formula  symmetry  functional  remark  result
Ca2In2O5  Pnma  r2SCAN  -  elastic tensor component C44 53.3 GPa; elastic tensor component C55 37.3 GPa; elastic tensor component C66 45.1 GPa
monoclinic Sr₃Au₃In₈ intermetallic  C2/m, No. 12  r2SCAN  -  elastic tensor component C11 91.7 GPa; elastic tensor component C12 36.9 GPa; elastic tensor component C13 26.1 GPa; elastic tensor component C22 94.1 GPa; elastic tensor component C23 42.6 GPa; elastic tensor component C33 91.1 GPa
monoclinic ZrTi₂Ni₃PdAs₄  Pm, No. 6  r2SCAN  -  elastic tensor component C46 1.4 GPa
tetragonal SrPdIn₂Sn intermetallic  I4mm, No. 107  r2SCAN  -  elastic tensor component C11 93.0 GPa; elastic tensor component C12 26.5 GPa; elastic tensor component C13 54.0 GPa; elastic tensor component C33 99.0 GPa; elastic tensor component C44 22.4 GPa; elastic tensor component C66 26.8 GPa
monoclinic Mg₂Cu₂Al₃ intermetallic  C2/m, No. 12  r2SCAN  -  elastic tensor component C46 7.3 GPa
Au6AlGe2  C2/m  r2SCAN  -  elastic tensor component C11 113 GPa; elastic tensor component C12 90.3 GPa; elastic tensor component C13 84.2 GPa; elastic tensor component C22 138 GPa; elastic tensor component C23 83.4 GPa; elastic tensor component C33 134 GPa
Hf2NbC3  P-3m1  r2SCAN  -  elastic tensor component C11 541 GPa; elastic tensor component C12 128 GPa; elastic tensor component C13 138 GPa; elastic tensor component C33 530 GPa; elastic tensor component C44 217 GPa; elastic tensor component C14 17.0 GPa
monoclinic SrZnF₄ (strontium zinc fluoride)  P2₁/c, No. 14  r2SCAN  -  elastic tensor component C44 44.2 GPa; elastic tensor component C55 21.5 GPa; elastic tensor component C66 12.6 GPa; elastic tensor component C15 -6.2 GPa; elastic tensor component C25 -5.8 GPa; elastic tensor component C35 -9.7 GPa
tetragonal Pt₂NiIn intermetallic  I4/mmm, No. 139  r2SCAN  -  elastic tensor component C11 253 GPa; elastic tensor component C12 161 GPa; elastic tensor component C13 166 GPa; elastic tensor component C33 260 GPa; elastic tensor component C44 72.2 GPa; elastic tensor component C66 97.9 GPa
LiPtGa2  Fm-3m  r2SCAN  -  elastic tensor component C11 135 GPa; elastic tensor component C12 114 GPa; elastic tensor component C44 69.5 GPa
β-CsBiS₂  -  r2SCAN+rVV10  -  elastic tensor component C44 15.0 GPa; elastic tensor component C55 7.6 GPa; elastic tensor component C66 8.9 GPa; elastic tensor component C15 -1.4 GPa; elastic tensor component C25 1.2 GPa; elastic tensor component C35 3.6 GPa
tetragonal PrBi₂O₄Br  P4/mmm, No. 123  r2SCAN  -  elastic tensor component C11 162 GPa; elastic tensor component C12 79.4 GPa; elastic tensor component C13 30.8 GPa; elastic tensor component C33 79.1 GPa; elastic tensor component C44 20.9 GPa; elastic tensor component C66 75.1 GPa
orthorhombic Gd₂Ir₃Al₉ intermetallic  Cmcm, No. 63  r2SCAN  -  elastic tensor component C11 276 GPa; elastic tensor component C12 102 GPa; elastic tensor component C13 61.7 GPa; elastic tensor component C22 268 GPa; elastic tensor component C23 76.0 GPa; elastic tensor component C33 234 GPa
triclinic CuSeF₆  P-1, No. 2  r2SCAN  -  elastic tensor component C24 -10.1 GPa; elastic tensor component C25 3.2 GPa; elastic tensor component C26 -3.9 GPa; elastic tensor component C34 11.7 GPa; elastic tensor component C35 -5.8 GPa; elastic tensor component C36 -5.0 GPa
orthorhombic cesium pentafluorotellurate(IV)  Pnma, No. 62  r2SCAN  -  elastic tensor component C44 7.5 GPa; elastic tensor component C55 5.7 GPa; elastic tensor component C66 11.1 GPa
monoclinic La₂In₃Al₂ intermetallic  C2/m, No. 12  r2SCAN  -  elastic tensor component C46 -11.3 GPa
post-perovskite sodium zinc fluoride  -  r2SCAN  -  elastic tensor component C11 156 GPa; elastic tensor component C12 43.3 GPa; elastic tensor component C13 35.7 GPa; elastic tensor component C22 98.0 GPa; elastic tensor component C23 55.5 GPa; elastic tensor component C33 147 GPa
BaRuGe2  P21/m  r2SCAN  elastically unstable  elastic tensor component C46 -3.7 GPa
cubic Rb₃AsSe₁₆  Fd-3, No. 203  r2SCAN+rVV10  -  elastic tensor component C11 35.7 GPa; elastic tensor component C12 11.9 GPa; elastic tensor component C44 6.3 GPa
monoclinic YCo₃O₆ (yttrium cobalt oxide)  C2/m, No. 12  r2SCAN+U  -  elastic tensor component C46 29.6 GPa
monoclinic MgIn₆Bi intermetallic  C2/m, No. 12  r2SCAN  -  elastic tensor component C46 0.4 GPa
C8H8CoN4O2S2  P21/c  r2SCAN+rVV10  -  elastic tensor component C46 -2.3 GPa
orthorhombic Mn₃Ta₂S₈ (manganese tantalum sulfide)  Pbam, No. 55  r2SCAN  -  elastic tensor component C11 31.0 GPa; elastic tensor component C12 13.7 GPa; elastic tensor component C13 9.6 GPa; elastic tensor component C22 46.7 GPa; elastic tensor component C23 14.9 GPa; elastic tensor component C33 148 GPa
monoclinic Ca₂Pt₂Zn₃Ga intermetallic  Cm, No. 8  r2SCAN  -  elastic tensor component C46 1.6 GPa